Calculated properties

formula & symmetry & theory & remark & wavenumber of the most intense infrared band calculated with HSE06 [cm-1] \\
\hline
BeGeN2 & Pna21 & DFT-HSE06 & with a line 88% as strong at 724 cm⁻¹ & 687 \\